r2SCAN meta-GGA predicts that RuMoSi4 (P4/mmm) has an E_f of -0.22 eV per atom. DFT (PBE) gives the niobium ruthenium oxide NbRu3O8 (Cmmm) an E_f of -1.43 eV per atom. PBE+U gives the cesium sodium vanadium oxide CsNaVO3 (Cmcm) an E_f of -2.26 eV per atom. DFT (PBEsol) predicts that RuPdGeSi (P2_1) has an E_f of -0.50 eV per atom.